cubic indium phosphide in F-43m, beryllium on the indium site adjacent to a phosphorus vacancy (Be<sub>In</sub>–V<sub>P</sub>), charge 0, Cs symmetry, local vibrational mode: the 9th highest of 9, in a phonon gap; r2SCAN meta-GGA (remark: its lab check passed, but had no case like this); harmonic vibrational frequency 229 cm^-1
OH-terminated α-cristobalite SiO<sub>2</sub>(101) with 4.9 single Si-OH groups per nm², band of the O-H stretch of OH bonded to Si (2 modes per cell) at the reacting site before the step O-SiMe3* + [AlMe2(OiPr)]2 → O-Al2Me3(OiPr)2* + SiMe4 (earlier: SiMe3(NMe2) binds at O-H and loses NMe2 as HNMe2), slab model with a cell area of 1.6 nm²; DFT (PBEsol) (remark: such values missed their lab check in r2SCAN+rVV10); harmonic vibrational frequency (intensity-weighted average) 3618 cm^-1
AlN(10-10) surface with each top-layer Al capped by one OH and each top-layer N by one H, band of the bend of NH bonded to three Al (the higher in wavenumber of 2 such; one mode per cell) at the reacting site before the step O-H* + MoO2Cl2 → O-MoO2Cl* + HCl, slab model with a cell area of 0.9 nm²; rev-vdW-DF2; harmonic frequency 995 cm^-1
Ir(111) (clean), band of the bend of CH bonded to two C and Ir (the 5th highest in wavenumber of 5 such; 3 modes per cell) at the reacting site after the step RuCp2 → Ru(C5H5)* + C5H5*, slab model with a cell area of 1.0 nm²; rev-vdW-DF2 (remark: such values missed their lab check in r2SCAN+rVV10; the product may have lower forms); harmonic vibrational frequency (intensity-weighted average) 807 cm^-1